{"compound": "α-cristobalite SiO2(101) with 4.9 single silanols per nm²", "system": "reaction O-AlH2(NEtMe2)* + H2O → O-AlH(OH)(NEtMe2)* + H2 (co-reactant's ligand exchange; following O-H* + AlH3(NEtMe2) → O-AlH2(NEtMe2)* + H2; the grafted Al is bonded to one O of the surface), 1.63 nm² cell", "method": "r²SCAN+rVV10", "remark": "charges from the smooth valence density", "effective Bader charge at the TS geometry of the Al atom taking part in the reaction [e]": 2.40}